DFT results

According to r2SCAN-D4/SMD//B3LYP-D4, HF2⁻ attack in aqueous solution that breaks the Si–Si bond of SiHF-Si on a (100)-type edge of a ten-atom silicon cage passivated with hydrogen (3 additional explicit water molecules, 1 M etchant, associative mechanism) (remark: this method missed its lab check; B3LYP-D4 and ωB97M-V disagree, so the saddle may be misplaced) has a Gibbs energy barrier at 25 °C (largest rise from the reactants or any minimum reached first) of 60.3 kJ/mol and a log10 of the Eyring rate per bond in s⁻¹ (25 °C, 1 mol/L of etchant) of 2.2.
According to LC-ωPBE-D3(BJ)/SMD//B3LYP-D4, Ge–N bond scission by H3PO4(aq) in the Ge(OH)3-NH2 cluster model of an oxidized Ge nitride surface (3 additional explicit water molecules, 1 M etchant, associative mechanism) (remark: this method missed its lab check) has a Gibbs energy barrier at 25 °C (largest rise from the reactants or any minimum reached first) of 45.5 kJ/mol and a log10 of the Eyring rate per bond in s⁻¹ (25 °C, 1 mol/L of etchant) of 4.8.
At the r2SCAN-D4/SMD//B3LYP-D4 level, the ethylenediamine-assisted Si–O hydrolysis step in the aqueous etching of SiO2 (modeled by the Si(OSiH3)2(OH)-OSiH3 cluster) (microsolvated by 3 extra waters, 1 mol/L etchant, associative route, not the most favorable path found) (remark: this method missed its lab check) shows a Gibbs energy barrier at 25 °C (largest rise from the reactants or any minimum reached first) of 43.5 kJ/mol.
According to ωB97M-V/C-PCM//B3LYP-D4, the aqueous cleavage of the Ga-N bond of Ga(OH)2(H2O)-NHGa(OH)2(H2O) (a cluster model of GaN) by Cl⁻ (3 further explicit waters, etchant at 1 mol/L, a path on which the metal first binds the new group) (remark: this method missed its lab check; the metal has fewer neighbors than in many solids, so may react far more easily than its film; the metal may hold too few waters; ωB97M-V's barriers on metals are below measured ones; forms with a further bridge, which can be much lower, were left out) has a Gibbs energy barrier at 25 °C (largest rise from the reactants or any minimum reached first) of 46.1 kJ/mol and a log10 of the Eyring rate per bond in s⁻¹ (25 °C, 1 mol/L of etchant) of 4.7.
At the LC-ωPBE-D3(BJ)/SMD//B3LYP-D4 level, the H2SO4-promoted aqueous-phase hydrolysis of the Si-O linkage in the SiF3-OSi(OH)3 cluster representing SiO2 (1 M pre-complexed etchant, +3 explicit H2O, associative route) (remark: this method missed its lab check) shows a Gibbs energy barrier at 25 °C (largest rise from the reactants or any minimum reached first) of 47.1 kJ/mol and a log10 of the Eyring rate per bond in s⁻¹ (25 °C, 1 mol/L of preassociated etchant) of 4.5.
According to ωB97M-V/C-PCM//B3LYP-D4, the aqueous cleavage of the Ge-Sn bond of GeF3-SnH3 (a cluster model of GeSn) by HF2⁻ (3 further explicit waters, etchant at 1 mol/L, associative path) (remark: this method missed its lab check; B3LYP-D4 and ωB97M-V disagree, so the saddle may be misplaced) has a Gibbs energy barrier at 25 °C (largest rise from the reactants or any minimum reached first) of 105.4 kJ/mol and a log10 of the Eyring rate per bond in s⁻¹ (25 °C, 1 mol/L of etchant) of -5.7.
At the ωB97M-V/C-PCM//B3LYP-D4 level, the aqueous cleavage of the Al-O bond of Al(OH)2(H2O)-OAl(OH)2(H2O) (a cluster model of Al2O3) by acetic acid (3 further explicit waters, etchant at 1 mol/L, a path on which the metal first binds the new group) (remark: this method missed its lab check; the metal has fewer neighbors than in many solids, so may react far more easily than its film; the metal may hold too few waters; ωB97M-V's barriers on metals are below measured ones; forms with a further bridge, which can be much lower, were left out) shows a Gibbs energy barrier at 25 °C (largest rise from the reactants or any minimum reached first) of 51.1 kJ/mol and a log10 of the Eyring rate per bond in s⁻¹ (25 °C, 1 mol/L of etchant) of 3.8.
According to r2SCAN-D4/SMD//B3LYP-D4, the aqueous cleavage of the Si-O bond of Si(CH3)3-OSiH3 (a cluster model of a low-k organosilicate) by water (helped by acetic acid) (1 M etchant, +3 explicit H2O, direct reaction, no adduct formed) (remark: this method missed its lab check) has a Gibbs energy barrier at 25 °C (largest rise from the reactants or any minimum reached first) of 103.1 kJ/mol and a log10 of the Eyring rate per bond in s⁻¹ (25 °C, 1 mol/L of etchant) of -5.3.
According to ωB97M-V/C-PCM//B3LYP-D4, Si-Si scission by HF(aq) (Si model cluster: SiH2F-SiH3) (3 additional explicit water molecules, 1 M etchant, associative mechanism) (remark: this method missed its lab check) has a Gibbs energy barrier at 25 °C (largest rise from the reactants or any minimum reached first) of 97.2 kJ/mol and a log10 of the Eyring rate per bond in s⁻¹ (25 °C, 1 mol/L of etchant) of -4.2.
According to r2SCAN-D4/SMD//B3LYP-D4, the aqueous cleavage of the Ge-O bond of Ge(OH)3-OSiH3 (a cluster model of SiGe's oxide) by acetic acid (microsolvated by 3 extra waters, 1 mol/L etchant, associative route, not the most favorable path found) (remark: this method missed its lab check) has a Gibbs energy barrier at 25 °C (largest rise from the reactants or any minimum reached first) of 55.9 kJ/mol.
At the r2SCAN-D4/SMD//B3LYP-D4 level, the aqueous cleavage of the Si-O bond of Si(OSi(OH)3)2(OH)-OSi(OH)3 (a cluster model of SiO2) by water (3 additional explicit water molecules, pure water, associative mechanism) (remark: this method missed its lab check) shows a Gibbs energy barrier at 25 °C (largest rise from the reactants or any minimum reached first) of 78.3 kJ/mol and a log10 of the Eyring rate per bond in s⁻¹ (25 °C, in pure water) of -0.9.
According to r2SCAN-D4/SMD//B3LYP-D4, the SiH2(OH)-GeH3 + CH3C(O)OOH reaction in water (Si-Ge bond oxidation, cluster model of SiGe) (extra explicit H2O: 3, etchant: 1 M, path: alternative to the lowest found, mechanism: one-step oxidation) (remark: this method missed its lab check; ωB97M-V's barriers for Ge and SiGe are far above those from measured etch rates) has a Gibbs energy barrier at 25 °C (largest rise from the reactants or any minimum reached first) of 55.4 kJ/mol.